With r2SCAN+rVV10, we obtain for C3H3O3N2Br (P21/m, no. 11) a calculated direct gap Eg^dir of 3.26 eV.
With DFT-r2SCAN, we obtain for MgIr2Al (P4/mmm, no. 123) a ħω_p (intraband, unscreened) of 7.24 eV, a lowest principal unscreened plasma frequency of 7.08 eV, a lowest plasmon frequency of 19.75 eV, a solar-weighted absorptance of an optically thick sample of 36 %, a light transmittance τv of a 10 nm layer of 33 % and a hyperbolic window width of 0.00 eV.
With DFT-r2SCAN, we obtain for V4Cr2Zn3C3 (C2/c, no. 15) a V 3d orbital occupancy per atom of 4.0, a barycentre of the filled part of the V 3d band referenced to the Fermi energy of -2.48 eV, a Cr 3d orbital occupancy per atom of 5.1, a barycentre of the filled part of the Cr 3d band referenced to the Fermi energy of -2.41 eV, a Zn 3d orbital occupancy per atom of 9.9 and a barycentre of the filled part of the Zn 3d band referenced to the Fermi energy of -7.08 eV.
Calculations on Ta6MoFe5 (Cmmm, no. 65) with DFT-r2SCAN yield a density of states at the Fermi level with spin-orbit coupling of 0.65 per eV per atom.
Calculations on U2ClF6 (C2/m) with r2SCAN+U yield a volume magnetization μ0M of 0.40 T.
Calculations on Mn15CrO32 (C2/m) with r2SCAN+U yield an absolute difference between majority- and minority-spin VBM energies of 0.57 eV and an opposite-spin CBM relative to the overall CBM of 1.08 eV.
With DFT-r2SCAN, we obtain for Sr2RhPt3Ga4 (P-4m2, no. 115) a Re εr at 633 nm wavelength of -7.4 and an imaginary permittivity ε″ at 633 nm of 17.
With DFT-r2SCAN, we obtain for Rb2KAlH6 (Fm-3m, no. 225) an energy spacing of the two uppermost valence bands of 0.00 eV.
Calculations on cubic strontium difluoride with DFT-r2SCAN yield an electron density-of-states effective mass of 0.53 m_e, an effective density of states at the conduction band edge at 300 K of 9.7e+18 cm^-3, an energy separation to the next conduction band of 3.21 eV, a hole effective mass mh* of 3.0 m_e, a DOS effective mass m*_DOS (holes) of 12 m_e and a VB effective density of states at 300 K of 1e+21 cm^-3.
With DFT-r2SCAN, we obtain for Ca2Pt4Al3 (Cmce, no. 64) a hyperbolic window width of 0.00 eV and a ⟨ε2^inter⟩ (800–2500 nm) of 50.
Calculations on BaPd2InSi (P4/nmm, no. 129) with DFT-r2SCAN yield a maximum ρλ over the transport axes of 25.3 ×10⁻¹⁶ Ω m².
With DFT-r2SCAN, we obtain for Cs2Li3GaS4 (Ibam, no. 72) an average volume per atom of 23.8 Å³/atom.
Calculations on MgAuZn2 (Cmcm, no. 63) with DFT-r2SCAN yield a ratio of absorption cross-section to particle volume for a small sphere suspended in water at wavelengths of 400 to 700 nm of 13 μm²/μm³ and a ratio of absorption cross-section to particle volume for a small sphere suspended in water at wavelengths of 700 to 1350 nm of 2.3 μm²/μm³.
Calculations on SrIrPdGa2 (P4/nmm, no. 129) with DFT-r2SCAN yield an ε2^inter(3 eV) of 9.4 and an ε2^inter(5 eV) of 4.4.
Calculations on ScRhIr6 (Fm-3m, no. 225) with DFT-r2SCAN yield a calculated energy gap of 0.00 eV.
Calculations on Rb2RhCl6 (Fm-3m) with DFT-HSE06 yield a calculated direct gap Eg^dir of 1.32 eV.
With DFT-r2SCAN, we obtain for BaMg3Cu (Pm-3m, no. 221) a ratio of absorption cross-section to particle volume for a small sphere suspended in water at wavelengths of 400 to 700 nm of 17 μm²/μm³ and a ratio of absorption cross-section to particle volume for a small sphere suspended in water at wavelengths of 700 to 1350 nm of 5.4 μm²/μm³.
With DFT-r2SCAN, we obtain for Sr2Zn2GeSi (P-6m2) an ε2^inter(3 eV) of 8.1 and an ε2^inter(5 eV) of 6.3.
Calculations on L21 Pd2ZrIn with DFT-r2SCAN yield a bulk modulus of 152 GPa.
With DFT-r2SCAN, we obtain for Ho2InGe2 (P4/mbm, no. 127) (remark: metallic, and in good metals electrons carry most of the heat) a bulk/shear modulus ratio of 2.23, a longitudinal speed of sound of 3.70 km s⁻¹, a transverse sound velocity of 1.96 km s⁻¹, an average sound velocity of 2.19 km s⁻¹, a Debye temperature θD of 231 K and a minimum phonon thermal conductivity of 0.53 W/m-K.
Calculations on Mn3VO6 (Cmc21, no. 36) with r2SCAN+U yield a formation energy of -2.17 eV/atom.
With DFT-r2SCAN, we obtain for Pt9In2Ga (P4/mmm) an average net Bader charge per Pt atom of -0.37 e, an average net Bader charge per In atom of 1.15 e and an average net Bader charge per Ga atom of 1.00 e.
With DFT-r2SCAN, we obtain for Zr4Bi3 (I-43d, no. 220) an average volume per atom of 24.5 Å³/atom.
With DFT-r2SCAN, we obtain for MnAsSe (P21/c, no. 14) an average spin moment per Mn atom including induced moments of 4 μB.